Calculated properties

a Pca2_1 ZrO2 (101) slab in vacuum (8 cation layers) (polar axis c, with 2 H2O taken up on each face and 1 × (H⁺ taken off on the positive face and H⁺ added on the negative face) per 37 Å² cell) was studied in r2SCAN+rVV10 (remark: not checked against measurements), where its polar displacement in the film's middle as a share of the bulk's (along the bulk's direction) equals 105 %, its polar displacement of the cations relative to the anions in the film's middle (in-plane magnitude) equals 0.203 Å and its polar displacement of the cations relative to the anions in the film's middle (toward the positive face) equals 0.226 Å.